Computed values

Si(100)-(2×1) with the dangling bond of each dimer atom saturated by H, band of the bend of SiH bonded to three Si (2 modes per cell) at the reacting site before the step Si-H* + BCl3 → Si-BCl2* + HCl, cell covering 1.2 square nanometres
functional: GGA-PBEsol
remark: not checked against measurements; rough, from few k-points
in-plane infrared intensity I_x + I_y per cell: 580 km/mol

α-cristobalite SiO2(101) with 4.9 single silanols per nm², band of the Mo-C stretch of C bonded to Mo and O (mixed with the skeletal bend at C bonded to Mo and O; the higher in wavenumber of 2 such; one mode per cell) at the reacting site after the step Mo(CO)6 → Mo(CO)5* + CO, 1.6 nm² cell
functional: GGA-PBEsol
remark: not checked against measurements; the product may have lower forms; rough, from few k-points
in-plane infrared intensity I_x + I_y per cell: 8.9 km/mol